First-principles data

## freestanding Hf$_{0.5}$Zr$_{0.5}$O$_{2}$ membrane with (001) faces and 8 cation layers, derived from the polar oIII polymorph (Pca2_1), c as the polar axis, Hf and Zr alternating plane by plane, 26 Å² slab cell with 1 × (F replacing O on its negative face plus F⁻ added on its positive face)
r2SCAN+rVV10 results
remark: not checked against measurements
effective coordination number in cation layer 1 (counted from the polarization's positive face): 5.3
effective coordination number in cation layer 2 (counted from the polarization's positive face): 6.9
effective coordination number in cation layer 3 (counted from the polarization's positive face): 6.8
effective coordination number in cation layer 4 (counted from the polarization's positive face): 6.8
effective coordination number in cation layer 5 (counted from the polarization's positive face): 6.8
effective coordination number in cation layer 6 (counted from the polarization's positive face): 6.8